DFT results

RPBE predicts that C2H5/Cu(111), clean surface (molecular adsorption, coverage 1.14 nm⁻²) has a shortest bond from adsorbate C to surface Cu of 2.05 Å.